optB88-vdW predicts that a neutral Sb interstitial in Ga3As2Sb in R3 (24-atom cell, from the pure elements) (remark: doubtful: it includes the strain energy of another functional's geometry) has a defect formation energy of 3.54 eV.

HSE06+D3(BJ) gives a neutral Ca vacancy in CaSn2S5 in Pmmn (32-atom cell, from the pure elements) (remark: doubtful: it includes the strain energy of another functional's geometry) a defect formation energy of 7.37 eV.

DFT-r2SCAN gives neutral La on the Na site (La$_{Na}$) (site 1 of 2) in rhombohedral KNa$_2$LaCl$_6$ in R3 (30-atom cell, from the pure elements) a defect formation energy of 1.34 eV.

N12 gives a neutral vacancy on the In sublattice (V$_{In}$) (next to 4 Sb) in monoclinic In$_3$Al$_2$AsSb$_4$ in C2 (30-atom cell, from the pure elements) (remark: doubtful: it includes the strain energy of another functional's geometry) a defect formation energy of 2.50 eV.

DFT-HSE06 predicts that a neutral vacancy on the Au sublattice (V$_{Au}$) (next to 2 Au and 6 Sn) in hexagonal Au$_2$InSn$_3$ in P$\bar{6}$m2 (36-atom cell, from the pure elements) (remark: doubtful: it includes the strain energy of another functional's geometry) has a defect formation energy of 0.52 eV.

MACE-MPA-0 (machine-learned potential) gives neutral Pt on the Ni site (Pt$_{Ni}$) in monoclinic Y$_3$Pt$_2$Ni in P2$_1$/m (24-atom cell, from the pure elements) a defect formation energy of -1.60 eV.

DFT-HSE06 predicts that a neutral Hg interstitial (Hg$_{i}$) in orthorhombic Hg$_8$STe$_7$ in Fmm2 (32-atom cell, from the pure elements) (remark: doubtful: it includes the strain energy of another functional's geometry) has a defect formation energy of 1.54 eV.

r2SCAN+rVV10 predicts that a neutral Mn vacancy (site 2 of 2) in Mn in P63/mmc (36-atom cell, from the pure elements) has a defect formation energy of 2.76 eV.

SevenNet-l3i5+D3(BJ) (machine-learned potential) predicts that neutral Gd on the Ru site (Gd$_{Ru}$) in double perovskite Sr$_2$GdRuO$_6$ (40-atom cell, from the pure elements) (remark: not the ground state) has a defect formation energy of -3.61 eV.

r2SCAN+rVV10 predicts that a neutral In vacancy (site 1 of 2) in ScInN2 in Pmmm (24-atom cell, from the pure elements) has a defect formation energy of 5.29 eV.

DFT-r2SCAN gives a neutral vacancy on the Zr sublattice (V$_{Zr}$) (site 3 of 3) in trigonal Zr$_3$Ta$_2$AlC$_2$ in P3m1 (32-atom cell, from the pure elements) a defect formation energy of 4.48 eV.

r2SCAN+SOC gives neutral B in an interstitial position (B$_{i}$) in rhombohedral Pd$_5$In in R32 (24-atom cell, Pd-rich) (remark: doubtful: it includes the strain energy of another functional's geometry) a defect formation energy of -0.06 eV.

DFT (LDA) gives neutral O in an interstitial position (O$_{i}$) in tetragonal Sc$_5$Al$_3$N$_8$ in P4mm (32-atom cell, from the pure elements) (remark: doubtful: it includes the strain energy of another functional's geometry) a defect formation energy of -1.06 eV.

DFT-PBEsol predicts that a neutral vacancy on the La sublattice (V$_{La}$) in tetragonal MgLaPtGe$_2$ in I$\bar{4}$m2 (25-atom cell, from the pure elements) has a defect formation energy of 4.41 eV.

r2SCAN+rVV10 predicts that a neutral vacancy on the Ir sublattice (V$_{Ir}$) in cubic Mg$_2$NbIr in F$\bar{4}$3m (64-atom cell, from the pure elements) has a defect formation energy of 5.76 eV.

BEEF-vdW predicts that a neutral vacancy on the Co sublattice (V$_{Co}$) (next to 8 Co and 4 Pd) in tetragonal Co$_3$Pd in P4/mmm (32-atom cell, Co-rich) (remark: doubtful: it includes the strain energy of another functional's geometry) has a defect formation energy of 1.28 eV.

DFT-HSE06 predicts that a neutral vacancy on the La sublattice (V$_{La}$) (7-fold site) in orthorhombic La$_3$Zn$_2$Sn$_2$ in Immm (35-atom cell, from the pure elements) (remark: doubtful: it includes the strain energy of another functional's geometry) has a defect formation energy of 3.08 eV.

DFT-r2SCAN predicts that a neutral Ca vacancy (site 2 of 2) in Ca2RuAgO6 in R3 (40-atom cell, from the pure elements) has a defect formation energy of 8.52 eV.

PET-OMAD-S (machine-learned potential) predicts that a neutral Cu interstitial (Cu$_{i}$) in cubic ScCu$_6$O$_8$ in Fm$\bar{3}$m (60-atom cell, from the pure elements) has a defect formation energy of 2.02 eV.

optPBE-vdW predicts that a neutral vacancy on the La sublattice (V$_{La}$) in tetragonal La$_2$Pd$_3$AuAs$_4$ in P$\bar{4}$m2 (30-atom cell, from the pure elements) (remark: doubtful: it includes the strain energy of another functional's geometry) has a defect formation energy of 4.14 eV.

MACE-MPA-0 (machine-learned potential) predicts that a neutral P vacancy in MgCuP in F-43m (24-atom cell, from the pure elements) has a defect formation energy of 1.35 eV.

DFT-PBEsol gives neutral H in an interstitial position (H$_{i}$) in tetragonal Ge$_9$Si in I$\bar{4}$ (40-atom cell, Si-rich) (remark: doubtful) a defect formation energy of 1.26 eV.

AM05 predicts that neutral antisite Te on the Pb sublattice (next to 3 Se and 3 Te) in Pb4SSeTe2 in No. 166 (32-site supercell, all Δμ = 0 relative to the elemental phases) (remark: doubtful: it includes the strain energy of another functional's geometry) has a defect formation energy of 2.20 eV.

DFT-r2SCAN gives a neutral Se vacancy (site 2 of 3) in Pb7S3Se3Te in Cm (42-atom cell, from the pure elements) a defect formation energy of 2.52 eV.

r2SCAN+SOC gives a neutral vacancy on the Zn sublattice (V$_{Zn}$) (8-fold site) in rhombohedral Y$_4$Zn$_3$In in R$\bar{3}$m (32-atom cell, from the pure elements) (remark: doubtful: it includes the strain energy of another functional's geometry) a defect formation energy of 1.63 eV.

PET-OMat-S (machine-learned potential) gives neutral N in an interstitial position (N$_{i}$) in tetragonal Ta$_2$VPd$_9$ in P4/mmm (24-atom cell, from the pure elements) (remark: not the ground state) a defect formation energy of 0.39 eV.

r2SCAN+rVV10 predicts that a neutral vacancy on the Zr sublattice (V$_{Zr}$) in trigonal ZrMoSeTe$_3$ in P3m1 (24-atom cell, from the pure elements) has a defect formation energy of 4.18 eV.

DFT-PBEsol gives neutral In on the Ga site (In$_{Ga}$) (site 1 of 3) in monoclinic In$_4$Ga$_3$AlAs$_8$ in Pm (32-atom cell, from the pure elements) a defect formation energy of 0.28 eV.

PET-OMat-S (machine-learned potential) gives a neutral S vacancy (5-fold site) in Ge6S3SeTe2 in P1 (24-atom cell, from the pure elements) (remark: doubtful) a defect formation energy of 1.77 eV.

r2SCAN+rVV10 predicts that neutral Pt on the Se site (Pt$_{Se}$) (site 3 of 5) in triclinic Pt$_4$SSe$_5$Te$_2$ in P1 (24-atom cell, from the pure elements) has a defect formation energy of 1.08 eV.

DFT-HSE06 gives a neutral Pt-on-Bi antisite in PtBiSb in P213 (24-atom cell, from the pure elements) (remark: doubtful: it includes the strain energy of another functional's geometry) a defect formation energy of 1.56 eV.

rVV10 predicts that a neutral In vacancy (site 2 of 4) in In2SeS in P63mc (48-atom cell, from the pure elements) has a defect formation energy of 2.61 eV.